First-principles data

r²SCAN predicts that Mg₃PtIn₃ (P6₃/mmc, #194) has a (ρλ)_max (worst transport axis) of 16.2 ×10⁻¹⁶ Ω m². r²SCAN gives Ta₂Nb₄C₃As₃ (C2/c, #15) a Ta 5d contribution to N(EF) in states per eV per Ta atom of 0.39, a Nb 4d contribution to N(EF) in states per eV per Nb atom of 0.53, a C 2p contribution to N(EF) in states per eV per C atom of 0.076, an As 4s contribution to N(EF) in states per eV per As atom of 0.015 and an As 4p contribution to N(EF) in states per eV per As atom of 0.15. HSE06 gives TaMoN (P4/nmm, #129) a calculated band gap including spin-orbit coupling of 0.00 eV. r²SCAN+rVV10 predicts that TlZnI3 (P1) has a VBM-referenced center of mass of the occupied I 5p partial DOS of -1.49 eV. r²SCAN predicts that Y4RhIn12 (Im-3m) has an In 5p orbital occupancy per atom of 2.0 and an occupied In 5p band center relative to the Fermi level of -3.12 eV. r²SCAN predicts that Zr₂Pd₂Cu₂InAl (P4̄m2, #115) has an electric field gradient Vzz at Al of 0.10 ×10²¹ V/m², a (Vxx − Vyy)/Vzz at the Al site of 0.00, an absolute value of eQV_zz/h at the aluminum nucleus of 0.365 MHz and a maximum aluminum nuclear quadrupole resonance (NQR) frequency of 0.109 MHz. r²SCAN gives Ni₁₄SiP (P4/mmm, #123) a first-neighbor distance r(Ni–Ni) of 2.43 angstrom, a minimum nickel–phosphorus bond distance d_min of 2.43 angstrom and a minimum nickel–silicon bond distance d_min of 2.44 angstrom. r²SCAN gives Sr₁₁Al₄Sn₃ (Fm3̄m, #225) a Sr 4d contribution to N(EF) in states per eV per Sr atom of 0.26, an Al 3p contribution to N(EF) in states per eV per Al atom of 0.075, a Sn 5s contribution to N(EF) in states per eV per Sn atom of 0.005 and a Sn 5p contribution to N(EF) in states per eV per Sn atom of 0.096. r²SCAN gives Zr₅CoBi₃ (P6₃/mcm, #193) a calculated VBM–CBM gap of 0.00 eV. r²SCAN gives ZrFeCo (Imma, #74) an average volume of zirconium atoms by Bader partitioning of 14.1 Å³, an average volume of iron atoms by Bader partitioning of 14.2 Å³ and an average volume of cobalt atoms by Bader partitioning of 15.0 Å³. r²SCAN gives RuIr (P6̄m2, #187) a minimum ruthenium–iridium bond distance d_min of 2.67 angstrom. r²SCAN shifted to the HSE06 gap gives Ca₂AcRuO₆ (Pc, #7) a n (λ = 589 nm, E at 50° to a) of 2.28, an index of refraction at 589 nm for light polarized 15° from the c-axis of 2.31 and a real part of the refractive index for E ∥ b at 589 nm of 2.33. r²SCAN+rVV10 gives MnTa₂S₆ (P1̄, #2) an absolute value of eQV_zz/h at the tantalum nucleus of 664 MHz and a maximum tantalum nuclear quadrupole resonance (NQR) frequency of 131 MHz. r²SCAN+rVV10 gives Ba₂InTiS₅ (Cmc2₁, #36) a ratio of bulk to shear moduli (K/G) of 1.73, a longitudinal sound velocity vL of 4.44 km s⁻¹, a S-wave velocity VS of 2.54 km s⁻¹, an average sound velocity of 2.82 km s⁻¹, a ΘD of 287 K and a minimum lattice thermal conductivity of 0.62 W/m-K. r²SCAN predicts that TaNb2Au (Cmmm) has an elastic constant C44 of 43.5 GPa, an elastic constant C55 of 93.4 GPa and an elastic constant C66 of 51.8 GPa. r²SCAN gives Sr₂AuAl₃ (Fmmm, #69) an ε′(633 nm) of -8.9 and an imaginary part of the dielectric constant at a wavelength of 633 nm of 5.8. r²SCAN predicts that BaGaGeH (P3m1, #156) has an electric field gradient Vzz at H of 0.42 ×10²¹ V/m², a (Vxx − Vyy)/Vzz at the H site of 0.00, an absolute value of eQV_zz/h at the hydrogen nucleus of 0.029 MHz and a maximum hydrogen nuclear quadrupole resonance (NQR) frequency of 0.022 MHz. r²SCAN+rVV10 predicts that Ag₁₄Mg₂Te₉ (P1̄, #2) has an E_hull of 56 meV/atom, an atomisation energy per atom of 3.00 eV atom⁻¹, a crystallographic density Dx of 7.08 g/cm^3 and a formation energy per atom including spin-orbit coupling of -0.170 eV atom⁻¹. r²SCAN shifted to the HSE06 gap predicts that Ca3Cu2O4F2 (I4/mmm) has a refractive index perpendicular to the c axis at 589 nm of 2.41 and an index of refraction for c-polarized light (589 nm) of 1.79. r²SCAN predicts that Sc5SnS4 (I4/m) has an avg. Bader charge (Sc) of 1.62 e, an avg. Bader charge (Sn) of -1.72 e and an avg. Bader charge (S) of -1.59 e. r²SCAN+U predicts that Ba2Ni3O8 (C2/m) has an E(VB) − E(VB−1) of 0.17 eV. r²SCAN+U gives MnAlSiO5 (Pnnm) a V/N of 11.5 Å^3/atom. r²SCAN gives Li4CaB10O16(OH)4 (Pnc2) a V/N of 8.7 Å^3/atom. r²SCAN gives Ca2Ni2Sn (Immm) an absorption cross section per particle volume (C_abs/V) for a small sphere immersed in water, 400 to 700 nm of 21 μm²/μm³ and an absorption cross section per particle volume (C_abs/V) for a small sphere immersed in water, 700 to 1350 nm of 6.6 μm²/μm³.